Computed values

Q: What does DFT (r2SCAN) give for BaLaO2Cl in P4mm?
A: The electron effective mass is 0.57 m_e.

Q: What does WC give for Sc2BaSnO6 in R3?
A: The electron effective mass is 0.51 m_e.

Q: What does DFT (r2SCAN) give for BiGaO3 in Cm?
A: The electron effective mass is 0.38 m_e.

Task: estimate the DFT-PBEsol result for RbNbS2 in P-6m2.
Answer: electron effective mass 0.78 m_e

Q: What does DFT (r2SCAN) give for strontium fluorotitanate in R-3 (remark: doubtful)?
A: The electron effective mass is 5.64 m_e.

Task: estimate the HLE16 result for CsBiS2 in R3m.
Answer: electron effective mass 0.38 m_e

Q: What does DFT (LDA) give for Si3Ge2Sn in Imm2?
A: The electron effective mass is 0.26 m_e.

Q: What does r2SCAN+rVV10 give for Cs2AlVTe4 in C2?
A: The electron effective mass is 1.82 m_e.

Task: estimate the DFT (r2SCAN) result for Au2InGaO4 in Pnnm (remark: doubtful: the gap is so narrow that the bands may be inverted).
Answer: electron effective mass 0.39 m_e

Q: What does SCAN+rVV10 give for Zr2PtNiGe2 in R3m?
A: The electron effective mass is 1.20 m_e.

Q: What does TASK give for scandium orthoaluminate in Pm-3m?
A: The electron effective mass is 0.71 m_e.

Q: What does PBEsol+D3 give for BiPSe2I2 in Pm?
A: The electron effective mass is 0.20 m_e.

Q: What does DFT (r2SCAN) give for SrLaAgSe3 in C2/m?
A: The electron effective mass is 0.45 m_e.

Q: What does N12 give for MgCdZn2Te4 in R3m?
A: The electron effective mass is 0.09 m_e.

Task: estimate the r2SCAN+D3(BJ)-ATM result for Na3Tl2InO6 in C2/m.
Answer: electron effective mass 0.27 m_e

Q: What does DFT-PBEsol give for LiLa2CuO2S2 in P-4m2 (remark: doubtful)?
A: The electron effective mass is 0.53 m_e.

Task: estimate the r2SCAN+rVV10 result for Li2TlInI4 in P2/m (remark: doubtful).
Answer: electron effective mass 0.38 m_e

Q: What does DFT (r2SCAN) give for K3NaCu2As2 in Pm?
A: The electron effective mass is 0.34 m_e.

Q: What does DFT (LDA) give for BaSrAuAs in F-43m?
A: The electron effective mass is 0.10 m_e.

Q: What does HSEsol give for BeHg2Zn2Se5 in I-4m2?
A: The electron effective mass is 0.11 m_e.

Q: What does DFT (r2SCAN) give for RaAuSF in P4/nmm?
A: The electron effective mass is 0.28 m_e.

Q: What does LDA (VWN) give for YBiS2Se in P2/m?
A: The electron effective mass is 0.30 m_e.

Task: estimate the DFT (r2SCAN) result for Ga2Al3PAs4 in R3m.
Answer: electron effective mass 0.35 m_e

Q: What does r2SCAN+D3(BJ) give for CsNaCdTe2 in I-4m2?
A: The electron effective mass is 0.20 m_e.